Calculated properties

ordered Na$_{0.5}$Li$_{1.5}$AuIn in P$\bar{4}$m2 / r2SCAN, from the optical spectrum / free-carrier plasma frequency ω$_p$: 6.73 eV
Y$_2$Ni$_2$Sn in Immm / r²SCAN / bulk resistivity at room temperature: 37.4 μΩ·cm
hexagonal PrPd2In in P63/mmc, #194 / r2SCAN+rVV10 / V/N: 21.2 Å³/atom
mercury(I) perrhenate in P2$_1$/c / r2SCAN+rVV10 (remark: or more) / heaviest principal electron mass: 50 m_0